First-principles data

A neutral Ba vacancy (next to 2 Al and 10 Ga) in orthorhombic ordered BaGa1.5Al0.5 (Fmmm) (24-atom cell, chemical potentials of the pure elements) was studied in HSE06 (remark: doubtful: it includes the strain energy of another functional's geometry), where its formation energy E_f equals 3.26 eV. rhombohedral AgIn12Bi6 (R-3) was studied in r²SCAN (remark: doubtful: it includes the strain energy of another functional's geometry), where its formation energy equals 0.09 eV per atom. Within LDA, a sheet of Nb3Se2 (I4/mmm) (3 layers) is found to have a calculated band gap Eg of 0.00 eV. Within MACE-MPA-0 (machine-learned potential), trigonal Pt2Pd7 (P-31m) (remark: without LO-TO splitting) is found to have a highest-frequency Γ mode without LO–TO splitting of 184 cm⁻¹.